DFT results

Compound & Case & Theory & Remark & Result \\
\hline
amorphous InGaZnO_x (In/Ga/Zn molar ratio 1/1/4) & metal with a share of the trapped electrons at interstitial H (charge -1; with two electrons trapped on metals) & LAK ΔSCF on r2SCAN geometries & not checked against measurements; a learned potential made the glass; most sites may ionize in a larger cell; most sites include a lasting rearrangement of the glass; most sites are probably less stable than at charge +1 & Zn 2p binding energy shift scatter (1σ, 15 sites where the selected atom is Zn) 0.27 eV \\
amorphous InGaZnO_x (In/Ga/Zn molar ratio 2/3/1) & nearest metal to an H on metal at interstitial H (charge -1) & LAK ΔSCF on r2SCAN geometries & not checked against measurements; a learned potential made the glass; some sites include a lasting rearrangement of the glass; most sites probably have a lower form & Zn 2p binding energy shift scatter (1σ, 6 sites where the selected atom is Zn) 0.40 eV \\
amorphous In-Ga-Zn oxide (In:Ga:Zn = 3:1:1) & metal atom (of those within 4 Å) whose 1s level changes most at an O vacancy (charge +2) & LAK ΔSCF on r2SCAN geometries & not checked against measurements; a learned potential made the glass; some sites include a lasting rearrangement of the glass & Zn 2p binding energy shift scatter (1σ, 8 sites where the selected atom is Zn) 0.27 eV \\
amorphous indium-zinc oxide (1:5 In:Zn) & nearest metal to an H on metal at an O vacancy holding two H (charge +2) & HSE06 ΔSCF on r2SCAN geometries & not checked against measurements; a learned potential made the glass; some sites include a lasting rearrangement of the glass & Zn 2p binding energy shift scatter (1σ, 5 sites where the selected atom is Zn) 0.13 eV \\
amorphous indium-zinc oxide (2:1 In:Zn) & nearest metal to an H on metal at interstitial H (charge -1) & LAK ΔSCF on r2SCAN geometries & not checked against measurements; a learned potential made the glass; some sites may ionize in a larger cell; some sites include a lasting rearrangement of the glass; most sites probably have a lower form & Zn 2p binding energy shift scatter (1σ, 16 sites where the selected atom is Zn) 0.28 eV \\
amorphous indium-zinc oxide (1:1 In:Zn) & nearest metal to an H on metal at interstitial H (charge -1) & r2SCAN ΔSCF & not checked against measurements; a learned potential made the glass; some sites may ionize in a larger cell; some sites include a lasting rearrangement of the glass; most sites probably have a lower form & Zn 2p binding energy shift scatter (1σ, 18 sites where the selected atom is Zn) 0.26 eV \\